Q: What does r²SCAN ΔSCF give for the vacancy-Ge pair (V_C–Ge_Si) in 4H-silicon carbide (4H polytype, charge 0, on the C site with 4 Si at 1.89 Å and the Si site with 4 C at 1.89 to 1.90 Å, atom: C with 3 Si at 1.87 to 1.90 Å and 1 Ge at 2.10 Å, 2.1 Å from the defect) (remark: such values missed their lab check)?
A: The C 1s core-level shift relative to the same site in the perfect crystal is 0.14 eV, the C 1s core-level binding energy shift relative to the average over C sites in the perfect crystal is 0.11 eV, the initial-state term of ΔE_B(C 1s) (defective minus perfect crystal, same site) is 0.45 eV and the final-state term of the C 1s CLS (referenced to the equivalent site in the defect-free bulk) is -0.31 eV.

Task: estimate the rev-vdW-DF2 result for the reaction Ir(C2H4)2(Cp)* → Ir(C2H4)(Cp)* + C2H4* on Ir(100) (remark: this method missed its lab check).
Answer: activation energy from the adsorbed reactant 1.48 eV and saddle-point energy with respect to the gaseous reactant -0.12 eV